Compound & Space group & Functional & Remark & Enthalpy of formation [eV/atom] \\
\hline
Li1 Sb1 Se2 & Cm, monoclinic & PBEsol & doubtful: it includes the strain energy of another functional's geometry & -0.62 \\